First-principles data

[r²SCAN+rVV10] orthorhombic CuSmPbSe3 (Cmcm): mean electron effective mass = 0.57 electron masses